First-principles data

r2SCAN with half a core hole run on amorphous InGaZnO4 with a low mass density of 5.53 g cm⁻³, O atom (neighbours In at 2.03 Å (which has 6 O), In at 2.04 Å (5 O), In at 2.19 Å (5 O)), quenched, defect-free, sample ID 4, 1 eV broadening applied, energy calibrant: measured ZnO peak (remark: not checked against measurements; a learned potential made the glass) finished: peak cross-section of the O K-edge absorption (1st of 5 peaks) = 0.71 Mb, peak cross-section of the O K-edge absorption (2nd of 5 peaks) = 0.84 Mb, peak cross-section of the O K-edge absorption (3rd of 5 peaks) = 0.91 Mb, peak cross-section of the O K-edge absorption (4th of 5 peaks) = 0.79 Mb, peak cross-section of the O K-edge absorption (5th of 5 peaks) = 0.36 Mb